Computed values

nickel (Ni) [Fm-3m] / LDA / net magnetic moment μ: 0.62 Bohr magnetons per atom [experimental value: saturation moment per atom 0.61 μB (fcc, 0 K)]
FeZnTe2 [P-4m2] / LDA / net magnetic moment μ: 0.00 Bohr magnetons per atom
In3FeO6 [Pc] / PBE+U / net magnetic moment μ: 0.00 Bohr magnetons per atom
Mn2OS [P21/m], (100) in-plane biaxial strain of -2.4% / GGA-PBEsol / net magnetic moment μ: 0.00 Bohr magnetons per atom